Computed values

B2 C1 Nd1 Ni2 (I4/mmm) by DFT (r2SCAN) → minimum B–C interatomic distance 1.50 Å, minimum Ni–B interatomic distance 2.09 Å, minimum Nd–C interatomic distance 2.60 Å
Cs1 Se5 U1 Y1 (Cmcm) by r²SCAN+rVV10 → zz component of the Cs electric-field-gradient tensor in its principal axis system 5.02 ×10²¹ V/m², cesium electric field gradient (EFG) asymmetry parameter 0.75, Cs quadrupolar coupling constant C<sub>Q</sub> (absolute value) 0.416 MHz, max. NQR freq. (Cs) 0.084 MHz, zz component of the Y electric-field-gradient tensor in its principal axis system 4.15 ×10²¹ V/m², yttrium electric field gradient (EFG) asymmetry parameter 0.31